With LDA, we obtain for CdGeHf$_{2}$Cl$_{12}$ (R$\bar{3}$m, no. 166) (remark: doubtful: it includes the strain energy of another functional's geometry) a formation enthalpy of -1.6 eV atom⁻¹.
With MACE-MPA-0 (machine-learned potential), we obtain for ZnCdHg$_{2}$S$_{4}$ (P$\bar{4}$2m, no. 111) a formation enthalpy of -0.4 eV atom⁻¹.
Calculations on Y$_{2}$Sc$_{3}$N$_{5}$ (C2/m, no. 12) with PBEsol yield a formation enthalpy of -2.0 eV atom⁻¹.
With PW91, we obtain for indium disilicate (C2/m, no. 12) a formation enthalpy of -2.3 eV atom⁻¹.
Calculations on Ga$_{3}$Al$_{2}$P$_{4}$As (Cm, no. 8) with WC (remark: doubtful: it includes the strain energy of another functional's geometry) yield a formation enthalpy of -0.5 eV atom⁻¹.
With r2SCAN, we obtain for TaNb$_{3}$P$_{4}$ (C2, no. 5) a formation enthalpy of -1.1 eV atom⁻¹.
Calculations on lutetium nickel borocarbide (I4/mmm, no. 139) with PBEsol yield a formation enthalpy of -0.5 eV atom⁻¹.
With MACE-MPA-0 (machine-learned potential), we obtain for a sheet of Sn2Ge2TeSe7 a formation enthalpy of -0.2 eV atom⁻¹.
Calculations on Sr$_{2}$ZrRuO$_{6}$ (I4/m, no. 87) with PBEsol yield a formation enthalpy of -2.6 eV atom⁻¹.
Calculations on Ge$_{2}$Sb$_{2}$Se$_{2}$Te$_{2}$S (Cm, no. 8) with PBE yield a formation enthalpy of -0.1 eV atom⁻¹.
With r2SCAN, we obtain for CaMgS$_{2}$ (R$\bar{3}$m, no. 166) (remark: doubtful: it includes the strain energy of another functional's geometry) a formation enthalpy of -2.0 eV atom⁻¹.
With revPBE+D3(BJ), we obtain for a two-dimensional crystal of SbGaSe$_{2}$Te (R3m, no. 160) (1 layer) (remark: doubtful: it includes the strain energy of another functional's geometry) a formation enthalpy of -0.2 eV atom⁻¹.
With LAK, we obtain for AlIn$_{2}$GaO$_{6}$ (R3, no. 146) (remark: doubtful: it includes the strain energy of another functional's geometry) a formation enthalpy of -2.3 eV atom⁻¹.
With r2SCAN, we obtain for monoclinic InGaO3 (C2/m) (remark: doubtful: it includes the strain energy of another functional's geometry) a formation enthalpy of -2.0 eV atom⁻¹.
Calculations on NaHS (P21/m) with PET-OMAD-S+D3(BJ) (machine-learned potential) yield a formation enthalpy of -0.8 eV atom⁻¹. In the lab, NaHS (R-3m) shows a formation enthalpy of -236.4 kJ/mol (298 K).
With LAK, we obtain for ZrSiC$_{2}$ (R3m, no. 160) (remark: doubtful: it includes the strain energy of another functional's geometry) a formation enthalpy of 0.0 eV atom⁻¹.